First-principles data

crystal; symmetry; case; method; remark; result
Hf-doped rutile TiO₂ (1 Hf replacing Ti in 8 formula units); -; (110) film clamped to the lattice of MoO2, space group Cm; PBEsol; "not checked against measurements; for one orientation of the dopants"; "strain energy relative to the stress-free cell 207.1 meV per formula unit; mean in-plane stress (positive if tensile) -13.0 GPa; strain imposed on the film's plane through the basal lattice constant (positive if tensile) 4.63 %; strain imposed on the film's plane through lattice constant c (positive if tensile) -6.83 %"
cubic Cu; Fm-3m; unsupported 1.39-nm-thick nanosheet with (110) faces, made, 11 atomic layers, 300 K, current along [1-10], by projection on atomic spheres; r2SCAN; -; "share of the ballistic conductance (layer 1 from the top) 8.7 %; share of the ballistic conductance (layer 2 from the top) 9.2 %; share of the ballistic conductance (layer 3 from the top) 9.2 %; share of the ballistic conductance (layer 4 from the top) 8.8 %; share of the ballistic conductance (layer 5 from the top) 9.7 %; share of the ballistic conductance (layer 6 from the top) 8.9 %"
gas-phase reaction TiF(OH)3 → TiF(OH)2 + OH; -; -; ωB97M(2)//PBE0-D3(BJ); not checked against measurements; bond dissociation enthalpy at 298 K 440.8 kJ/mol
SiH₂I₂* ⟶ SiHI₂* + H* at the Ni-terminated (100) facet of δ-phase Ni₂Si (lattice constants b < a < c); -; -; optB88-vdW//rev-vdW-DF2; "the same calculation in rev-vdW-DF2 missed its lab check; it probably has a faster way to split"; energy of the transition state relative to the gas-phase reactant -2.28 eV